First-principles data

At the PET-OMAD-S (machine-learned potential) level, alpha-molybdenum diboride (space group P6/mmm) shows a formation energy of -0.34 eV/atom. Measurements on it find a formation enthalpy of -96.3 kJ/mol (hexagonal, 298 K). According to HSE06, TaNbCo (space group P4/mbm) ((1+1) SL) (remark: doubtful: it includes the strain energy of another functional's geometry) has a formation energy of -0.01 eV/atom. According to vdW-DF-C09, Cu3In (space group I4/mmm) (remark: doubtful: it relaxed to a cell whose proportions differ from the given one's by over 8%) has a formation energy of 0.05 eV/atom. According to PET-OMat-S (machine-learned potential), KAu2P (space group I-42d) has a formation energy of -0.42 eV/atom. According to HSE06, GaVO4 (gallium vanadate) (space group I-4) has a formation energy of -2.27 eV/atom. At the r²SCAN level, Hf6GeBi2 (space group P-6) shows a formation energy of -0.26 eV/atom. At the PET-OMat-S (machine-learned potential) level, Rb2MnBr2Cl2 (space group Cmm2) ((2+2) SL) (remark: not the ground state) shows a formation energy of -1.63 eV/atom. At the PBEsol level, Zr6Ge2N (space group P-31m) shows a formation energy of -0.57 eV/atom. At the r2SCAN-L level, VSn (space group P6/mmm) (remark: doubtful: it includes the strain energy of another functional's geometry) shows a formation energy of -0.03 eV/atom. At the vdW-DF-cx level, ZrIr2Sn (space group Cmcm) (remark: doubtful: it includes the strain energy of another functional's geometry) shows a formation energy of -0.55 eV/atom. At the r²SCAN level, MnAl2Ga (space group P6_3/mmc) (remark: doubtful) shows a formation energy of -0.10 eV/atom. According to SevenNet-0 (machine-learned potential), MnFePt2Ni4 (space group P-4m2) ((2+2) SL) has a formation energy of -0.14 eV/atom.